{"formula": "HPbOI", "sg": "C2/m", "case": "neutral H vacancy, 32-atom cell, from the pure elements", "xc": "r2SCAN+rVV10", "E_form [eV]": 2.55}
{"formula": "MoZrO5", "sg": "C2/c, monoclinic", "xc": "DFT (PBEsol)", "remark": "doubtful: it relaxed to a cell whose proportions differ from the given one's by over 8%", "bulk modulus K [GPa]": 36}
{"formula": "SnCuSbSe3", "sg": "P21/m, monoclinic", "case": "(010) slab, 10.0 Å film", "xc": "HSE06 hybrid DFT", "E_vac − E_VBM [eV]": 5.18}
{"formula": "face-centered cubic rhodium", "case": "lead at a substitutional site (PbRh), 1 in 27", "xc": "HISS", "remark": "doubtful: the cell isn't fully relaxed", "N(E) within ~0.4 eV of EF [states/eV per atom]": 0.838}